Calculated properties

Within rev-vdW-DF2, subsurface interstitial H under the Al-terminated NiAl(100) surface (the most weakly bound atom of an adsorbed layer of 10.6 H atoms/nm² (7 per cell), with the others left on the surface, most stable site up to 2.15 Å deep) (remark: this method missed its lab check on pure metals) is found to have an energy relative to adsorbed H of 0.60 eV.